Simulation summary

Q: What does rev-vdW-DF2 give for EtCpH adsorbed on Si-terminated NiSi2(111) precovered with 13.0 Si per nm² (1.15 nm² cell, EtCpH: 1-ethylcyclopentadiene) (remark: this method missed its lab check on clean surfaces; the surface itself rearranges)?
A: The adsorption energy (negative if bound) is -1.66 eV and the change in adsorption energy from the clean surface (positive if weaker) is -0.20 eV.

Q: What does rev-vdW-DF2 give for SiHCl₃/PtSi(011) (b < a < c setting, Si-terminated) with 6.3 Cl/nm² preadsorbed (supercell area of 1.58 nm²) (remark: this method missed its lab check on clean surfaces)?
A: The adsorption energy (negative if bound) is -0.31 eV and the change in adsorption energy from the clean surface (positive if weaker) is 0.06 eV.

Q: What does rev-vdW-DF2 give for SiH₂Cl₂ adsorbed on the N(CH₃)₂-precovered Si-terminated TaSi₂(101̄2) surface (3.9 N(CH₃)₂/nm²) (supercell area of 1.53 nm²) (remark: this method missed its lab check on clean surfaces; an adsorbed state may be short-lived; it may split as it lands)?
A: The adsorption energy (negative if bound) is -0.36 eV.

Q: What does vdW-DF2 give for the CF₂ adsorption complex on clean Nb(110) (associative (non-dissociative) adsorption at 0.81 nm⁻²) (remark: the same calculation in r2SCAN+rVV10 missed its lab check; at best metastable, as a reacted form is lower in r2SCAN+rVV10)?
A: The adsorption energy (negative if bound) is -2.20 eV.

Q: What does optB88-vdW//rev-vdW-DF2 give for CH₃NH₂ on the mixed silicon/titanium-terminated Ti₅Si₃ (0001) surface (remark: the same calculation in rev-vdW-DF2 missed its lab check; the program warned about an electronic state)?
A: The adsorption energy (negative if bound) is -1.44 eV and the formation energy (against CH4(g), NH3(g) and H2(g)) is -0.41 eV.

Q: What does rev-vdW-DF2 give for Ni(dmap)2 adsorbed on Ni/Si-terminated NiSi(111) precovered with 2.6 N(CH3)2 per nm² (1.54 nm² cell, dmap: 1-dimethylamino-2-propoxide) (remark: this method missed its lab check on clean surfaces; the layer rearranges into a higher form than its reference, and a lower one may exist)?
A: The adsorption energy (negative if bound) is -2.59 eV.

Q: What does rev-vdW-DF2 give for MoCp2Cl2 adsorbed on Mo(110) precovered with 9.1 O per nm² (supercell area of 1.75 nm²) (remark: this method missed its lab check on clean surfaces)?
A: The adsorption energy (negative if bound) is -2.53 eV.

Q: What does RPBE//rev-vdW-DF2 give for AlI₃_ad on the Al₃Sc(111) facet terminated by both Al and Sc and already bearing Br adatoms at an areal density of 7.7 nm⁻² (supercell area of 1.16 nm²) (remark: the same calculation in rev-vdW-DF2 missed its lab check on clean surfaces)?
A: The adsorption energy (negative if bound) is 0.25 eV.